UNi2Al3 [P6/mmm, hexagonal] / r2SCAN / C11: 232 GPa / C12: 66.7 GPa / C13: 68.0 GPa / C33: 266 GPa / C44: 97.8 GPa